First-principles data

Compound; Space group; System; Method; Result
monoclinic Na2YSbTe4; #10; -; r²SCAN; cell volume per atom 31.9 Å^3/atom
Pt5In; P-62m; +1.6% biaxial strain in the (0001) plane, other dimensions held; vdW-DF-cx; theoretical VBM–CBM gap 0.00 eV
tetragonal LiBiOSe; #129; biaxial ε_∥ = -2.25%, (001) plane; AM05+SOC; theoretical VBM–CBM gap 1.27 eV
rhombohedral calcium magnesium selenide CaMgSe2; #166; -; LDA; B_0 63 GPa